{"formula": "intermetallic BaMg2PtGa", "sg": "I4mm", "xc": "DFT (r2SCAN)", "shortest Pt–Ga distance [Å]": 2.56, "shortest Mg–Pt distance [Å]": 2.75, "shortest Ba–Ga distance [Å]": 3.46}
{"formula": "Sc4PBr6", "sg": "Pbam", "xc": "r2SCAN+rVV10", "shortest Sc–P distance [Å]": 2.49, "shortest Sc–Br distance [Å]": 2.72}
{"formula": "TaMn2Pt3", "sg": "P4/mmm", "xc": "DFT (r2SCAN)", "shortest Mn–Pt distance [Å]": 2.71, "shortest Ta–Pt distance [Å]": 2.81}
{"formula": "strontium actinium sulfide (Sr2Ac2S5)", "sg": "Cmce", "xc": "r2SCAN+rVV10", "shortest Ac–S distance [Å]": 2.93, "shortest Sr–S distance [Å]": 2.95}
{"formula": "NH4CuCl3", "sg": "P-4m2", "xc": "r2SCAN+U", "shortest N–H distance [Å]": 1.03, "shortest Cu–Cl distance [Å]": 2.34, "shortest H–Cl distance [Å]": 2.36}
{"formula": "intermetallic Mg5Hf3", "sg": "P4/mmm", "xc": "DFT (r2SCAN)", "minimum Hf–Hf interatomic distance [Å]": 3.11, "minimum Mg–Mg interatomic distance [Å]": 3.11}
{"formula": "SrPdF6", "sg": "R-3", "xc": "DFT (r2SCAN)", "shortest Pd–F distance [Å]": 1.92, "shortest Sr–F distance [Å]": 2.69}
{"formula": "Li2WO3(TeO3)", "sg": "P2_1/c", "xc": "DFT (r2SCAN)", "shortest W–O distance [Å]": 1.76, "shortest Te–O distance [Å]": 1.88, "shortest Li–O distance [Å]": 1.92}
{"formula": "Bi3Te4O10Cl5", "sg": "C2/m", "xc": "r2SCAN+rVV10", "shortest Te–O distance [Å]": 1.83, "shortest Bi–O distance [Å]": 2.20, "shortest Bi–Cl distance [Å]": 2.67, "shortest Te–Cl distance [Å]": 3.03, "shortest Cl–O distance [Å]": 3.18}
{"formula": "Dy2CuGe4O12", "sg": "P-1", "xc": "r2SCAN+U", "shortest Ge–O distance [Å]": 1.73, "shortest Cu–O distance [Å]": 1.96, "shortest Dy–O distance [Å]": 2.25}
{"formula": "strontium rhodium phosphide (SrRh4P3)", "sg": "P4/mmm", "xc": "DFT (r2SCAN)", "shortest Rh–P distance [Å]": 2.32, "shortest Sr–P distance [Å]": 3.25}
{"formula": "Fe7Co4Ga", "sg": "P-1", "xc": "DFT (r2SCAN)", "shortest Fe–Co distance [Å]": 2.41, "minimum Fe–Fe interatomic distance [Å]": 2.44, "shortest Fe–Ga distance [Å]": 2.48}
{"formula": "scandium iron germanide (ScFe6Ge6)", "sg": "Cmcm", "xc": "DFT (r2SCAN)", "shortest Fe–Ge distance [Å]": 2.49, "minimum Ge–Ge interatomic distance [Å]": 2.56, "shortest Sc–Ge distance [Å]": 2.77}
{"formula": "lithium zinc iron oxide (Li4ZnFeO6)", "sg": "C2", "xc": "r2SCAN+U", "shortest Fe–O distance [Å]": 1.82, "shortest Zn–O distance [Å]": 1.97, "shortest Li–O distance [Å]": 2.01}
{"formula": "intermetallic CsRbK4Bi2", "sg": "P-6m2", "xc": "r2SCAN+rVV10", "shortest K–Bi distance [Å]": 3.55, "shortest Cs–Bi distance [Å]": 3.71, "shortest Rb–Bi distance [Å]": 3.71}
{"formula": "Nb10Si6B", "sg": "P-31m", "xc": "DFT (r2SCAN)", "shortest Nb–B distance [Å]": 2.28, "minimum Nb–Nb interatomic distance [Å]": 2.63, "shortest Nb–Si distance [Å]": 2.63}
{"formula": "intermetallic YZrCo2Zn", "sg": "Imm2", "xc": "DFT (r2SCAN)", "minimum Co–Co interatomic distance [Å]": 2.25, "shortest Co–Zn distance [Å]": 2.57, "shortest Zr–Co distance [Å]": 2.69, "shortest Y–Co distance [Å]": 2.72}
{"formula": "Sm2Ir3Ge5", "sg": "Ibam", "xc": "DFT (r2SCAN)", "shortest Ir–Ge distance [Å]": 2.39, "shortest Sm–Ge distance [Å]": 2.98}
{"formula": "yttrium scandium selenide (YScSe3)", "sg": "R3", "xc": "r2SCAN+rVV10", "shortest Sc–Se distance [Å]": 2.68, "shortest Y–Se distance [Å]": 2.80}
{"formula": "La5Pd2Bi", "sg": "I4/mcm", "xc": "DFT (r2SCAN)", "shortest La–Pd distance [Å]": 3.12, "shortest La–Bi distance [Å]": 3.52}
{"formula": "zirconium titanium palladium arsenide (Zr2TiPd4As4)", "sg": "Pm", "xc": "DFT (r2SCAN)", "shortest Pd–As distance [Å]": 2.43, "shortest Zr–As distance [Å]": 2.66, "shortest Ti–As distance [Å]": 2.68}
{"formula": "Rb3Tb3TeS8", "sg": "R-3m", "xc": "r2SCAN+rVV10", "shortest Te–S distance [Å]": 2.69, "shortest Tb–S distance [Å]": 2.75, "shortest Rb–S distance [Å]": 3.31}
{"formula": "intermetallic LaYMgZn", "sg": "P4mm", "xc": "DFT (r2SCAN)", "shortest Y–Zn distance [Å]": 3.03, "shortest La–Zn distance [Å]": 3.28, "shortest Y–Mg distance [Å]": 3.32}
{"formula": "RhSbO4", "sg": "Imma", "xc": "DFT (r2SCAN)", "shortest Sb–O distance [Å]": 1.99, "shortest Rh–O distance [Å]": 2.04}